Simulation summary

At the r2SCAN+D3(BJ)+SOC level, the (100) face of TiVAs (P4/nmm, #129) (5.3 Å slab) shows a work function of 4.1 eV.
At the GGA-PBEsol level, the (110) face of CaSc4Ga5 (P4/mmm, #123) (9.5 Å slab) shows a computed band gap of 0.0 eV.
According to BEEF-vdW, Ti(Cr) in Rb2NaCrCl6 (Fm-3m, #225) (substitution level 1/4) has a net spin moment of the cell of 10 μB and a largest spin moment on one atom of 2.886 μB.
According to GGA-PBEsol, Cu3BiS4 (Pmn2_1, #31) has a computed band gap of 0.0 eV.
At the HSE level, neutral Zr(Sc) in ScZrZn2 (Fm-3m, #225) (relative to the pure elements, supercell of 32 atoms) (remark: doubtful: it includes the strain energy of another functional's geometry) shows a defect formation energy of 0.0 eV.
According to HSE, the (100) surface of SrAu2Al2 (P4/nmm) (8.9 Å film) has a work function of 3.7 eV.
At the GGA-PBEsol level, a (001) film of Ir2Rh (about 11 Å thick, with Co for the outermost Rh) shows a work function of 5.3 eV.
At the TASK level, Ru(Te) in β-tellurium trioxide (substitution level 1/8) shows a net spin moment of the cell of 2.001 μB and a largest spin moment on one atom of 1.381 μB.
At the GGA-PBEsol level, Ca substituting for Ba (site 1 of 2) in Ba3ScRu2O9 (P-3m1) (1 in 6) shows a lattice constant a of 5.649 Å, a lattice constant c of 6.910 Å, a mean distance from the doped site to its 12 nearest neighbours of 2.789 Å and a change in volume per atom of -1.350 %.
According to SevenNet-l3i5 (machine-learned potential), neutral H(i) in Zr4NbN5 (R-3m, #166) (relative to the pure elements, supercell of 30 atoms) has a defect formation energy of 1.2 eV.
According to GGA-PBEsol, MnIrCoAl (F-43m, #216) has a volume of 12 Å³/atom.
At the HSEsol level, WMoRu5Co (Amm2, #38) shows a density of states within about 0.4 eV of the Fermi level of 0.607 states/eV per atom.
According to PBEsol+U, Cl substituting for O (3-fold site) in InMn2GaO6 (R3) (1 in 24) has a net spin moment of the cell of 33 μB and a largest spin moment on one atom of 4.539 μB.
According to HSE, neutral Va(Si) in BeNi2Si (P4/mmm, #123) (relative to the pure elements, supercell of 32 atoms) (remark: doubtful: it includes the strain energy of another functional's geometry) has a defect formation energy of 1.1 eV.
At the HSE level, the (100) face of SrCa4Ag2 (P2_1/m, #11) (7.7 Å slab) shows a work function of 3.0 eV.
At the HSE level, Si substituting for Ga in InGaAs2 (R-3m) (1 in 7) (remark: doubtful: it includes the strain energy of another functional's geometry) shows a substitution energy of 0.3 eV.
According to r²SCAN, the (010) face of Sr2FeNbO6 (strontium iron niobate) (P2_1/c, #14) (11.1 Å slab) (remark: not the ground state) has a largest spin moment on one atom of 3.971 μB.
According to MS1, the (010) face of ordered Mg0.4Zn0.6S0.2Se0.8 (Cm, #8) (8.1 Å slab) has an electron affinity of 3.3 eV.
At the HSE level, the (100) face of AgCu2PSe4 (I-42m, #121) (14.3 Å slab) shows a computed band gap of 1.8 eV.
According to GGA-PBEsol, the (110) surface of Ag3Cu7 (P4mm) (7.7 Å film) (remark: doubtful) has a density of states within about 0.2 eV of the Fermi level of 0.329 states/eV per atom.
According to GGA-PBEsol, KLaHf2O6 (C2/m, #12) has a shear modulus (Hill average) of 35.54 GPa, a Young's modulus (Hill average) of 94.29 GPa, a Poisson's ratio (Hill average) of 0.327, a longitudinal speed of sound in a polycrystal of 4.931 km/s, a transverse speed of sound in a polycrystal of 2.503 km/s and an elastic Debye temperature of 316.0 K.
According to r²SCAN, neutral Va(O) in MgLa2MoO6 (R-3, #148) (30-atom simulation cell) has a net spin moment of the cell of 8 μB.
At the r2SCAN+SOC level, neutral Va(Zn) (5-fold site) in BaPtZn3 (I4mm, #107) (25-atom simulation cell) shows a density of states within about 0.4 eV of the Fermi level of 0.461 states/eV per atom.
At the WC level, zinc-blende HgSe (F-43m) (remark: doubtful: it includes the strain energy of another functional's geometry) shows an energy of formation of -0.3 eV/atom. When it is measured, the formation enthalpy is -43.3 kJ/mol.
According to r²SCAN, Fe(Al) (site 2 of 2) in In5Al2As7 (P1, #1) (substitution level 1/4) has a net spin moment of the cell of 5 μB and a largest spin moment on one atom of 3.629 μB.
At the r2SCAN+SOC level, LaPdBi2 (P4/nmm) shows an energy of formation of -0.8 eV/atom.
At the r²SCAN level, Heusler ScPd2Pb shows a volume of 18 Å³/atom.
According to PET-OMat-S (machine-learned potential), ordered Hf1.5Zr0.5BiP (P3m1, #156) has an elastic constant C44 of 81.92 GPa and a Poisson's ratio (Hill average) of 0.296.
According to r2SCAN+SOC, neutral Ta(V) in TaNb4VC3 (P3m1, #156) (36-atom simulation cell) has a density of states within about 0.4 eV of the Fermi level of 0.389 states/eV per atom.
At the MACE-MPA-0 (machine-learned potential) level, the (11-20) surface of VHfNbC3 (P3m1) (7.8 Å film) shows a surface energy of 2.5 J/m2.
According to HSE, the (10-11) face of CaTiO3 (calcium titanate) (R-3, #148) (13.1 Å slab) has a mean distance to the nearest neighbour of 1.926 Å, a distance between the film's outermost nuclei of 12.58 Å and a shortest distance between two atoms of 1.738 Å.
According to GGA-PBEsol, neutral Cd(Te) (site 6 of 6) in ordered CdS0.125Se0.125Te0.75 (Cm, #8) (relative to the pure elements, supercell of 32 atoms) has a defect formation energy of 2.7 eV.